According to r2SCAN molecular dynamics, one impact of a neutral 25 eV Ar atom on β-Si3N4(0001) with 6.0 NH2 and 6.0 NH per nm², after 4.0 exchanges per nm² of NH2 for Cl (incident along the normal, on a line that passes 1.45 Å from Cl 0.3 Å above the top and 1.65 Å from H 0.8 Å below the top, slab at 0 K) (remark: one trajectory, not a mean) has a greatest depth of the Ar (below the host's highest atom, negative above it) of 0.31 Å, a closest approach of the projectile to any Cl atom of 1.95 Å, a closest approach of the projectile to any H atom of 1.80 Å, a closest approach of the projectile to any N atom of 1.84 Å, a closest approach of the projectile to any Si atom of 2.26 Å and a greatest recoil energy of any of the slab's Si atoms of 2.29 eV. At the r2SCAN molecular dynamics level, one impact of a neutral 25 eV Ar atom on bare m-HfO$_{2}$($\bar{1}$11) surface (incident at 55° from the normal, on a line that passes 1.80 Å from Hf 1.2 Å below the top and 1.58 Å from O 0.4 Å below the top, slab at 0 K) (remark: one trajectory, not a mean) shows a greatest depth of the Ar (below the host's highest atom, negative above it) of -0.47 Å, a closest approach of the projectile to any Hf atom of 2.01 Å, a closest approach of the projectile to any O atom of 1.69 Å, a greatest recoil energy of any of the slab's O atoms of 7.86 eV and a greatest recoil energy of any of the slab's Hf atoms of 0.76 eV. At the r2SCAN molecular dynamics level, one impact of a neutral 15 eV Ar atom on H-passivated 2×1 Si(100) surface with each dimer atom capped by a single H (incident along the normal, aimed at a point 0.1 Å from the middle of the widest gap between the top atoms, on a line that passes 1.91 Å from Si 1.2 Å below the top and 0.15 Å from Si 2.5 Å below the top, slab at 0 K) (remark: one trajectory, not a mean) shows a greatest depth of the Ar (below the host's highest atom, negative above it) of 1.20 Å, a closest approach of the projectile to any H atom of 2.76 Å, a closest approach of the projectile to any Si atom of 1.84 Å, a greatest recoil energy of any of the slab's Si atoms of 3.07 eV and a greatest recoil energy of any of the slab's H atoms of 0.15 eV. According to r2SCAN molecular dynamics, one impact of a neutral 50 eV Ar atom on adsorbate-free Ru(0001) (incident along the normal, aimed at a point 0.1 Å from the middle of the widest gap between the top atoms, on a line that passes 1.46 Å from Ru at the top and 1.58 Å from Ru at the top, slab at 0 K) (remark: one trajectory, not a mean) has a greatest depth of the Ar (below the host's highest atom, negative above it) of 0.72 Å, a closest approach of the projectile to any Ru atom of 1.52 Å and a greatest recoil energy of any of the slab's Ru atoms of 13.59 eV. At the r2SCAN molecular dynamics level, one impact of a neutral 25 eV Ar atom on (0001) surface of α-quartz SiO$_{2}$ with 9.7 geminal silanols per nm², after 6.3 OH/nm² have been substituted by Cl (incident along the normal, aimed at a point 0.1 Å from the highest Si atom, on a line that passes 1.97 Å from Cl 2.7 Å above the top and 1.32 Å from H 1.7 Å above the top, slab at 0 K) (remark: one trajectory, not a mean) shows a greatest depth of the Ar (below the host's highest atom, negative above it) of -0.56 Å, a closest approach of the projectile to any Cl atom of 1.81 Å, a closest approach of the projectile to any H atom of 2.03 Å, a closest approach of the projectile to any O atom of 2.16 Å and a closest approach of the projectile to any Si atom of 2.00 Å. According to r2SCAN molecular dynamics, one impact of a neutral 25 eV Ar atom on p(2×1)-O/Mo(110) with O at 0.5 ML in 3-fold hollow sites (incident along the normal, aimed at a point 0.1 Å from the highest atom, which is O, on a line that passes 0.10 Å from O 1.1 Å above the top and 1.65 Å from Mo at the top, slab at 0 K) (remark: one trajectory, not a mean) has a greatest depth of the Ar (below the host's highest atom, negative above it) of -1.56 Å, a closest approach of the projectile to any Mo atom of 2.43 Å, a closest approach of the projectile to any O atom of 1.53 Å, a greatest recoil energy of any of the slab's Mo atoms of 7.43 eV and a greatest recoil energy of any of the slab's O atoms of 14.13 eV. At the r2SCAN molecular dynamics level, one impact of a neutral 50 eV Ar atom on adsorbate-free Cu(111) (incident at 75° from the normal, on a line that passes 1.68 Å from Cu at the top and 0.98 Å from Cu at the top, slab at 0 K) (remark: one trajectory, not a mean) shows a greatest depth of the Ar (below the host's highest atom, negative above it) of -1.64 Å, a closest approach of the projectile to any Cu atom of 1.72 Å and a greatest recoil energy of any of the slab's Cu atoms of 1.15 eV. At the r2SCAN molecular dynamics level, one impact of a neutral 35 eV Ar atom on (2×1)-reconstructed Si$_{0.5}$Ge$_{0.5}$(100) surface with every dimer atom capped by a single Cl (incident along the normal, aimed at a point 0.1 Å from the highest atom, which is Cl, on a line that passes 0.10 Å from Cl 2.0 Å above the top and 0.75 Å from Ge at the top, slab at 0 K) (remark: one trajectory, not a mean) shows a greatest depth of the Ar (below the host's highest atom, negative above it) of -3.06 Å, a closest approach of the projectile to any Cl atom of 1.45 Å, a closest approach of the projectile to any Ge atom of 3.24 Å, a greatest recoil energy of any of the slab's Si atoms of 4.61 eV, a greatest recoil energy of any of the slab's Ge atoms of 19.85 eV and a greatest recoil energy of any of the slab's Cl atoms of 16.98 eV.